With DFT-r2SCAN, we obtain for N on O's site in amorphous Ga-Zn oxide (Ga:Zn = 1:5) (at an O site originally bonded to Ga at 1.82 Å, Ga at 1.84 Å, Zn at 1.98 Å) (remark: a learned potential made the glass; not checked against measurements, and a related check on crystals missed; a single hole may be bound too weakly; one site in one model; the holes would rather be in the valence band) an effective correlation energy U of 1.31 eV. Calculations on a single N-for-O substitution in an amorphous oxide with cation composition In:Ga:Zn = 1:2:1 (O site, d(Ga–O) = 1.82, 1.87 Å and d(In–O) = 2.08 Å in the defect-free cell) with HSE06 (relaxed in HSE06) (remark: a learned potential made the glass; not checked against measurements, and a related check on crystals missed; one site in one model) yield an effective correlation energy U of 0.94 eV. Calculations on interstitial O in amorphous InGaZnO4 (cooling rate of 270 × 10¹² K/s) (peroxide-type site, coordination in charge state 0: O_a (Ga 1.95 Å, Zn 2.02 Å), O_b (Zn 1.95 Å, In 2.15 Å)) with HSE06 (relaxed in HSE06) (remark: a learned potential made the glass; not checked against measurements, and a related check on crystals missed; one site in one model) yield an effective correlation energy U of -0.76 eV. With DFT-HSE06, we obtain for an N vacancy near the interface of Si3N4 on Si(001) (2.1 Å into the amorphous Si3N4 from interface 1, at a site bonded to 3 Si) (remark: one site in one model; this method missed its lab check) an effective correlation energy U (charge 0) of 0.77 eV. With HISS, we obtain for an N vacancy near the interface of Si2N2O on Si(001) (3.2 Å into the amorphous Si2N2O from interface 2, at a site bonded to 3 Si) (remark: one site in one model; the same calculation in HSE06 missed its lab check) an effective correlation energy U (charge 0) of -0.44 eV. With TASK, we obtain for an O vacancy near the interface of an amorphous HfO2 layer on a WSe2 monolayer (a-HfO2 side, 4.2 Å from interface 2, site with 3 Hf nearest neighbors) (remark: one site in one model; a nearby site is lower; a lower state of another sort isn't counted; not converged with the cell's size; a lower structure may be missing; the same calculation in HSE06 missed its lab check) an effective correlation energy U (charge +1) of -0.02 eV. With DFT-r2SCAN, we obtain for a near-interfacial C atom occupying one Si site in a stack of SiO2 on the polar planes of 4H-SiC (3.8 Å deep in 4H-SiC from interface 2, SiO2 on the (000-1) C face, 4-fold C-coordinated site) (remark: one site in one model; its depth differs with its charge; the same calculation in HSE06 missed its lab check) an effective correlation energy U (charge 0) of 3.65 eV. With DFT-r2SCAN, we obtain for near-interface oxygen vacancy in a-HfO2/a-Al2O3 (a-Al2O3 side, 5.1 Å from interface 2, site with 3 Al nearest neighbors) (remark: one site in one model; not converged with the cell's size; a lower structure may be missing; the same calculation in HSE06 missed its lab check) an effective correlation energy U (charge +1) of -0.36 eV. With DFT-HSE06, we obtain for O vacancy in the vicinity of the a-InGaZnO4/a-SiO2 interface (model no. 2) (d = 2.1 Å from interface 2 into a-InGaZnO4, first shell 1 Ga / 2 In / 1 Zn) (remark: one site in one model; not converged with the cell's size; a charge may be bound only by the small cell; a lower structure may be missing; this method missed its lab check) an effective correlation energy U (charge +1) of -1.62 eV. Calculations on N on O's site in amorphous Ga2O3 (at an O site originally bonded to Ga at 1.90 Å, Ga at 1.90 Å, Ga at 1.98 Å) with HSE06 (relaxed in HSE06) (remark: a learned potential made the glass; not checked against measurements, and a related check on crystals missed; one site in one model) yield an effective correlation energy U of 0.60 eV. Calculations on a single N-for-O substitution in an amorphous oxide with cation composition In:Ga:Zn = 2:1:2 (O site with Zn–O = 1.96 Å and In–O = 2.10, 2.18, 2.33 Å before defect formation) with DD-PBE0 (remark: a learned potential made the glass; not checked against measurements, and a related check on crystals missed; a single hole may be bound too weakly; one site in one model; may include the glass's own relaxation; includes a lasting rearrangement of the glass) yield an effective correlation energy U of -0.39 eV. With TASK, we obtain for a near-interface interstitial H atom in the Al2O3-on-Al0.25Ga0.75N(0001) stack (4.6 Å into the Al0.25Ga0.75N from interface 1, the Ga face, (0001), of Al0.25Ga0.75N against Al2O3, bonded to 1 N at charge +1, bonded to 1 Al + 2 Ga at charge -1) (remark: one site in one model; the H stays a proton, with its electrons on the stack's own atoms; its depth differs with its charge; the same calculation in HSE06 missed its lab check) an effective correlation energy U (charge 0) of -2.17 eV.